tetragonal Cs$_2$SnI$_4$Cl$_2$ (space group No. 139)
functional: DFT (PBE)
energy of mixing from Cs2SnI6 and Cs2SnCl6 in the Fm-3m structure: 15.75 meV/atom

orthorhombic Cs$_2$SnI$_3$Cl$_3$ (space group No. 42)
functional: rSCAN
remark: doubtful: it includes the strain energy of another functional's geometry
energy of mixing from Cs2SnI6 and Cs2SnCl6 in the Fm-3m structure: 25.65 meV/atom